First-principles data

SCAN+rVV10 predicts that RuZrLiAs [F-43m] has a conduction-band effective mass of 0.29 m_e.